With HISS, we obtain for RbHgF₂Br(110) surface (P2₁/m, no. 11) (slab thickness = 11.7 Å) an ionization potential (IP) of 8.14 eV.